Simulation summary

[DFT (r2SCAN)] ordered AlSb₀.₁₂₅As₀.₈₇₅ in #216, iodine-for-antimony substitution, chemically ordered alloy: Bader charge on I for defect charge state q = +2 = -0.87 e, Bader charge on I for defect charge state q = 0 = -0.84 e